Compound  Symmetry  Functional  Result
AuIn2PuO8  C2/m, no. 12  r²SCAN+U  electric field gradient (EFG) V_zz at gold nuclei 5.41 ×10²¹ V/m²; η_Q(Au) 0.65; magnitude of the Au quadrupole coupling constant 71.6 MHz; maximum gold nuclear quadrupole resonance (NQR) frequency 38.2 MHz
MnRh4AuGa2  P4/mmm, no. 123  r²SCAN  electric field gradient (EFG) V_zz at gold nuclei -2.18 ×10²¹ V/m²; η_Q(Au) 0.00; magnitude of the Au quadrupole coupling constant 28.9 MHz; maximum gold nuclear quadrupole resonance (NQR) frequency 14.4 MHz
CuAu2  I4/mmm, no. 139  r²SCAN  electric field gradient (EFG) V_zz at gold nuclei 4.22 ×10²¹ V/m²; η_Q(Au) 0.00
KNaHgI4  P21/m, no. 11  r²SCAN+rVV10  electric field gradient (EFG) V_zz at mercury nuclei 6.75 ×10²¹ V/m²; η_Q(Hg) 0.52; magnitude of the Hg quadrupole coupling constant 63.2 MHz; maximum mercury nuclear quadrupole resonance (NQR) frequency 33.0 MHz
CaMgAuGa  Cmc21  r²SCAN  electric field gradient (EFG) V_zz at gold nuclei 23.5 ×10²¹ V/m²; η_Q(Au) 0.14; magnitude of the Au quadrupole coupling constant 311 MHz; maximum gold nuclear quadrupole resonance (NQR) frequency 156 MHz
NiPd2Pt  C2/m, no. 12  r²SCAN  electric field gradient (EFG) V_zz at platinum nuclei 3.46 ×10²¹ V/m²; η_Q(Pt) 0.45
Pt3Au  R-3m, no. 166  r²SCAN  electric field gradient (EFG) V_zz at gold nuclei -1.29 ×10²¹ V/m²; η_Q(Au) 0.00; magnitude of the Au quadrupole coupling constant 17.1 MHz; maximum gold nuclear quadrupole resonance (NQR) frequency 8.55 MHz
Hg2SiF6  P-1  r²SCAN+rVV10  electric field gradient (EFG) V_zz at mercury nuclei -32.4 ×10²¹ V/m²; η_Q(Hg) 0.24; magnitude of the Hg quadrupole coupling constant 303 MHz; maximum mercury nuclear quadrupole resonance (NQR) frequency 153 MHz
CaPt2Zn3  Cmcm  r²SCAN  electric field gradient (EFG) V_zz at platinum nuclei -26.5 ×10²¹ V/m²; η_Q(Pt) 0.31
Hf3IrZn2  P-3m1  r²SCAN  electric field gradient (EFG) V_zz at iridium nuclei 5.16 ×10²¹ V/m²; η_Q(Ir) 0.00; magnitude of the Ir quadrupole coupling constant 102 MHz; maximum iridium nuclear quadrupole resonance (NQR) frequency 50.9 MHz
Y3RhPt2GaSn2  Amm2, no. 38  r²SCAN  electric field gradient (EFG) V_zz at platinum nuclei 43.7 ×10²¹ V/m²; η_Q(Pt) 0.14
stannite-type Cu2HgGeTe4  -  r²SCAN+rVV10  electric field gradient (EFG) V_zz at mercury nuclei 3.54 ×10²¹ V/m²; η_Q(Hg) 0.00
Ag3OsI2F6  C2/m, no. 12  r²SCAN  electric field gradient (EFG) V_zz at osmium nuclei 3.86 ×10²¹ V/m²; η_Q(Os) 0.32; magnitude of the Os quadrupole coupling constant 80.2 MHz; maximum osmium nuclear quadrupole resonance (NQR) frequency 40.8 MHz
CsV4S8  C2  r²SCAN  electric field gradient (EFG) V_zz at cesium nuclei -9.63 ×10²¹ V/m²; η_Q(Cs) 0.00; magnitude of the Cs quadrupole coupling constant 0.799 MHz; maximum cesium nuclear quadrupole resonance (NQR) frequency 0.171 MHz
Zr4Rh3Pt  Pm, no. 6  r²SCAN  electric field gradient (EFG) V_zz at platinum nuclei 16.1 ×10²¹ V/m²; η_Q(Pt) 0.73
Sr3NiOs2O9  P-3m1, no. 164  r²SCAN+U  electric field gradient (EFG) V_zz at osmium nuclei -1.04 ×10²¹ V/m²; η_Q(Os) 0.00; magnitude of the Os quadrupole coupling constant 21.6 MHz; maximum osmium nuclear quadrupole resonance (NQR) frequency 10.8 MHz
Ca2IrZn  R3m, no. 160  r²SCAN+rVV10  electric field gradient (EFG) V_zz at iridium nuclei 11.5 ×10²¹ V/m²; η_Q(Ir) 0.00; magnitude of the Ir quadrupole coupling constant 227 MHz; maximum iridium nuclear quadrupole resonance (NQR) frequency 114 MHz
Na3Tl3HgCl8  R-3m, no. 166  r²SCAN+rVV10  electric field gradient (EFG) V_zz at mercury nuclei 2.23 ×10²¹ V/m²; η_Q(Hg) 0.00; magnitude of the Hg quadrupole coupling constant 20.9 MHz; maximum mercury nuclear quadrupole resonance (NQR) frequency 10.4 MHz
Sr2Ir2GaSi  P4mm, no. 99  r²SCAN  electric field gradient (EFG) V_zz at iridium nuclei 14.3 ×10²¹ V/m²; η_Q(Ir) 0.44; magnitude of the Ir quadrupole coupling constant 281 MHz; maximum iridium nuclear quadrupole resonance (NQR) frequency 145 MHz
SrAu2ZnAl  I-4m2, no. 119  r²SCAN  electric field gradient (EFG) V_zz at gold nuclei 9.37 ×10²¹ V/m²; η_Q(Au) 0.36
Fe5Pt4Au  P4/mmm, no. 123  r²SCAN  electric field gradient (EFG) V_zz at gold nuclei 0.91 ×10²¹ V/m²; η_Q(Au) 0.00; magnitude of the Au quadrupole coupling constant 12.1 MHz; maximum gold nuclear quadrupole resonance (NQR) frequency 6.04 MHz
BiIrS2  R-3m, no. 166  r²SCAN  electric field gradient (EFG) V_zz at iridium nuclei 13.9 ×10²¹ V/m²; η_Q(Ir) 0.00
Ni2AuAl  P4/mmm, no. 123  r²SCAN  electric field gradient (EFG) V_zz at gold nuclei -14.2 ×10²¹ V/m²; η_Q(Au) 0.00
CuAuO2  I4122, no. 98  r²SCAN  electric field gradient (EFG) V_zz at gold nuclei 25.6 ×10²¹ V/m²; η_Q(Au) 0.40